Computed values

ordered BeSn0.5Ge0.5P2 (I-4) by r²SCAN → K0 84 GPa
Na2BiSbSe4 (Imma) by HSE06 → computed energy band gap 1.6 eV
ScZr3N4 (Pm-3m) by r²SCAN → modulus of rigidity 172 GPa, Young's modulus (Y) 420 GPa
Y10O9(O2)6 (P-1) by r2SCAN+rVV10 → computed energy band gap 3.7 eV
SrCa2F6 (P-6) by HSE06 → computed energy band gap 9.2 eV
Zr3P(100) surface (P42/n) by r²SCAN → work function Φ 3.3 eV
La4Pt6O19 (I23) by r²SCAN → V/N 13 A^3/atom
Zn4PS2I (I-42m) by HSE06 → computed energy band gap 2.3 eV